DFT results

formula & symmetry & system & theory & result \\
\hline
tetragonal Ag$_{3}$Ti$_{2}$ & I4/mmm, No. 139 & at a pressure of 10 GPa & rMS-RPBEl & density of states within about 0.2 eV of the Fermi energy 0.647 states/eV per atom; degree of spin polarisation around E$_{F}$ 6.35 %; largest single-site spin moment (m$_{max}$) 0.746 μB \\
rhombohedral C$_{3}$HfSiTa$_{3}$ & R3m, No. 160 & - & LDA & density of states within about 0.2 eV of the Fermi energy 0.466 states/eV per atom \\